HSE06 on r2SCAN geometries run on SiC (F-43m), extrinsic-type stacking fault on the (111) plane, spacing between periodic images d = 48 Å finished: computed bandgap of the fault-free crystal = 2.226 eV
rev-vdW-DF2 run on Ru(dmbd)(CO)3 adsorbed on Ru(10-15), dmbd: 2,3-dimethylbutadiene finished: shortest Ru_ads–Ru_surf distance = 2.65 angstrom, shortest C–Ru bond length between adsorbate and surface = 2.04 angstrom, shortest O–Ru bond length between adsorbate and surface = 2.14 angstrom, largest Ru-C bond length inside the adsorbate = 2.27 angstrom, maximum C-C bond length within the adsorbate = 1.50 angstrom, largest C-O bond length inside the adsorbate = 1.32 angstrom
HSE06-D3(BJ)//r2SCAN+rVV10 run on hydroxylated monoclinic HfO2(-111), with 2.3 terminal OH and 2.3 bridging OH per nm², reaction O-Hf(NMe2)3* + O3 → O-Hf(NMe2)2(NMeCH2-OOOH)* (oxidant's insertion; following O-H* + Hf(NMe2)4 → O-Hf(NMe2)3* + HNMe2; the grafted Hf is bonded to two O of the surface), 1.31 nm² cell (remark: not checked against measurements; an electron probably moves on adsorption; its electronic state is in doubt; the surface has already gained unpaired spins) finished: energy of adsorption before reaction, with negative values for bound states = -1.26 eV
rev-vdW-DF2//r2SCAN+rVV10 run on α-cristobalite SiO2(101) with 4.9 F per nm² and adsorbed CF2, adsorbed as the whole molecule, 0.61 per square nanometre (remark: not checked against measurements; at best metastable, as a reacted form is lower in r2SCAN+rVV10) finished: binding energy to the surface (negative if bound) = -0.19 eV
HSE06 + Boltzmann transport with a constant mean free path run on W2OsB2 (Pnnm), r²SCAN geometry, c < a < b setting (remark: not checked against measurements) finished: transverse Lorentz-force magnetoresistance Δρ/ρ (mean over three axes, B × MFP = 100 T nm) = 3.8 %, transverse Lorentz-force magnetoresistance Δρ/ρ (mean over three axes, B × MFP = 1000 T nm) = 74 %, longitudinal orbital magnetoresistance Δρ/ρ at Bℓ = 100 T nm, averaged over three axes = 2.3 %, longitudinal orbital magnetoresistance Δρ/ρ at Bℓ = 1000 T nm, averaged over three axes = 30 %
r2SCAN+rVV10 run on paired Y_Hf and V_O at the 180° DW on (100) in o-HfO2 (Pca2_1), with the tetragonal pattern reversed and the polar layers in register, charge +1, defect at (0, 0, 0) and (-0.25, -0.25, 0.25) of the non-polar parent's cell, 3-fold O site, one defect per 51 Å² of wall, wall moving with oxygen crossing the cation plane (remark: not checked against measurements) finished: activation energy for motion of an equal area of pristine domain wall = 0.097 eV
CCSD(T)//ωB97X-D3(BJ) run on the gas-phase dissociative electron attachment e⁻ + SnH3(SMe) → SnH2(SMe) + H⁻ (remark: not checked against measurements) finished: minimum energy thermochemically required for the reaction at 0 K = 2.38 eV
optB88-vdW//r2SCAN+rVV10 run on amorphous Al2O3 with 7.2 OH per nm², reaction OH* + PhPO3H2 → C6H6O3P* + H2O (PhPO3H2 = phenylphosphonic acid), 1.11 nm² cell (remark: r2SCAN+rVV10 missed its lab check on barriers; one patch of a glass that a learned potential made; the slab has a lower form) finished: E_TS relative to the separated reactants = -2.02 eV
LAK run on LiPt (P-6m2) (remark: not checked against measurements) finished: areal ballistic conductance for transport normal to the (0001) plane = 0.242 ×10¹⁵ S/m², areal ballistic conductance for transport normal to the (10-10) plane = 0.899 ×10¹⁵ S/m², areal ballistic conductance for transport normal to the (11-20) plane = 0.949 ×10¹⁵ S/m², areal ballistic conductance for transport normal to the (10-11) plane = 0.803 ×10¹⁵ S/m², average Sharvin conductance per unit area over all plane orientations = 0.769 ×10¹⁵ S/m²
r2SCAN-D4//PBE0-D3(BJ) run on the gas-phase reaction BiMe3 + NH3 → BiMe2(NH2) + CH4 (remark: not checked against measurements) finished: enthalpy of reaction at 298 K = -14.3 kJ/mol
DD-r2SCAN run on Ge, oxygen at a substitutional site, spin-polarized, total moment 0 μB at charge state 0 and 1 μB at charge state -1 (remark: it has rearranged away from the named sites; from an extrapolated curve; such barriers missed their lab check, and real ones can be far lower) finished: classical barrier for electron capture at charge state 0 (configuration-coordinate diagram) = 0.38 eV, classical barrier for hole capture at charge state -1 (configuration-coordinate diagram) = 0.09 eV
RPBE ΔSCF on r2SCAN+rVV10 geometries run on bare Rh(111) surface, surface Rh atom (bonded to 9 Rh, and to O of the adsorbate; 0.1 Å above the adsorbate-free surface's top heavy atom; one of 3 alike) beside intact adsorbed O2, adsorbate coverage of 1.01 per nm² finished: Rh 3d5/2 core-level binding energy relative to E_F (calibrated against one experimental peak) = 307.02 eV, rhodium 3d5/2 core-electron binding energy shift (ΔCEBE) from the same level in the substrate = -0.20 eV
RPBE//rev-vdW-DF2 run on the reaction CH3CCH2* → CH3CCH* + H* on Al-terminated Al3Ti(110) finished: activation energy (E_a) relative to the adsorbed reactant state = 0.67 eV
HSE06 on r2SCAN+rVV10 geometries run on Hf-site Al at the (011) head-to-tail 90° domain boundary in ferroelectric Pca21 Hf0.5Zr0.5O2, a twin that exchanges b and c, by the operation (a,c,b), cations ordered in planes that alternate along a, charge -1, defect at (0, 0, 0) of the non-polar parent's cell, one defect per 75 Å² of wall, wall moving with oxygen staying in its cation tetrahedron (remark: not checked against measurements) finished: activation energy for motion of an equal area of pristine domain wall = 0.041 eV
r2SCAN-D4/SMD//B3LYP-D4 with no outer waters run on aqueous conversion of [Zn(SO3)(H2O)5] (octahedral, singlet, ligand bound by 1 O) to [Zn(SO3)(H2O)3] (square pyramidal, singlet, ligand bound by 2 O), balanced by liquid water; ligand, in any protonation state: sulfite (remark: not checked against measurements) finished: ΔG° at 25 °C = 13.3 kJ/mol
RPBE//rev-vdW-DF2 run on reaction Sc(Me-amd)Cp2(g) + 3 Al(CH3CH(CH2)CH3)3(g) → Al3Sc(s) + 2 CpH(g) + 3 CH3CH(CH3)CH3(g) + 6 CH3C(CH2)CH3(g) + CH3CHNCH3(g) + HCN(g) + H2(g), Me-amd: N,N'-dimethylacetamidinate (remark: this method missed its lab check, putting depositions too far uphill) finished: reaction energy from total electronic energies = 3.37 eV, ΔG_rxn (200 °C, each gas at 1 bar) = -4.57 eV, ΔG_rxn (300 °C, each gas at 1 bar) = -6.06 eV, ΔG_rxn (400 °C, each gas at 1 bar) = -7.54 eV
ωB97M-V//ωB97X-D3(BJ) run on the gas-phase protolysis Zn(C2H5)2 + (CH3)2NNH2 → Zn(CH3N(CH3)NH)(C2H5) + C2H6 finished: κ_Eck at 100 °C for the highest-lying TS = 7.7, κ_Eck at 200 °C for the highest-lying TS = 3, κ_Eck at 300 °C for the highest-lying TS = 2.1, κ_Eck at 400 °C for the highest-lying TS = 1.7
HSE06 run on Si-substituted polar orthorhombic ZrO2 (6.25% of cation sites) with plane-by-plane dopant filling of adjacent cation planes normal to the Pca2_1 c axis, at zero stress, Zr30Si2O64 supercell without domain walls, tensor axes: 1 long axis, 3 along P (P = 0 in fluorite) (remark: not checked against measurements) finished: elastic stiffness constant C44 = 75 GPa, elastic stiffness constant C55 = 40 GPa, elastic stiffness constant C66 = 91 GPa
HSE06 run on ZnO, potassium in an interstitial position, Δμ_i = 0 for all elements, relative to the elemental phases (remark: a lower state may be missing; not checked against measurements) finished: formation energy with the Fermi level at midgap = 2.33 eV, lowest-formation-energy charge state at midgap = 1 e, charge-state +1 formation energy (E_F at the VB maximum) = 1.06 eV
LDA run on an antiparallel bilayer of HfSe2 on ZrSe2 sliding from AbC AcB to AbC BaC stacking, sites lettered from the bottom, anions in capitals, strained to a common lattice (remark: not checked against measurements; rough, as the gap is nearly or fully closed) finished: change in the vacuum-to-vacuum electric potential difference, top minus bottom = -233.2 mV, switchable out-of-plane polarization P_2D (half the absolute change in dipole per area) = 1.032 pC/m, sliding barrier (out of AbC AcB stacking) = 14.29 meV per unit cell, sliding barrier per area (out of AbC AcB stacking) = 1.211 meV/Å², sliding barrier (out of AbC BaC stacking) = 10.15 meV per unit cell, peak interlayer shear stress (out of AbC AcB stacking) = 274 MPa
DD-r2SCAN run on InGaZnO4 (P2/m), nitrogen in an interstitial position, cation-ordered structure, total magnetic moment 0 μB for q = +3 and 1 μB for q = +2 (remark: an unsure charge correction; such values missed their lab check) finished: vertical PL energy, conduction band electron captured by the defect at q = +3 = 1.18 eV, Franck-Condon photoionization energy for hole release from charge +3 = 2.91 eV
r2SCAN+rVV10 run on tetragonal P42/nmc Hf0.5Zr0.5O2 with La substituting 6.25% of the cation sites and charge-compensating vacancies on 1.56% of the O sites, film constrained in plane to the (001) net of the polar phase, biaxially strained by -1%, own lowest-energy orientation, alloy modeled by one Hf15Zr15La2O63 SQS (remark: the tetragonal cell is distorted, and is tetragonal only on average) finished: average volume per cation = 33.64 Å^3, σ_∥ (mean in-plane stress, tensile positive) = -3.9 GPa
scalar-relativistic r2SCAN run on pair of neutral Ne and Tl atoms in vacuum, lowest potential curve found, separated-atom asymptote set to zero (remark: not checked against measurements; lacks spin-orbit coupling, which matters here) finished: E_int at R = 1.5 Å = 12.38 eV, E_int at R = 1.6 Å = 8.198 eV, E_int at R = 1.8 Å = 3.663 eV, E_int at R = 2 Å = 1.654 eV, E_int at R = 2.2 Å = 0.737 eV, E_int at R = 2.4 Å = 0.314 eV
LAK on r2SCAN geometries run on amorphous In-Ga-Zn oxide (In:Ga:Zn = 1:3:2), O atom (bonded to 2 Ga and 1 Zn; 3.23 Å from the defect) at interstitial H (charge -1; as a hydroxyl; nearest metals Zn at 2.4 Å, Zn at 2.5 Å, Ga at 2.5 Å, Zn at 2.8 Å and In at 3.1 Å) (remark: such values missed their lab check; a learned potential made the glass; metals trap two of the electrons, and in HSE06 such forms are almost never as stable as charge +1; includes a lasting rearrangement of the glass) finished: ¹⁷O quadrupolar coupling constant C_Q = -4.00 MHz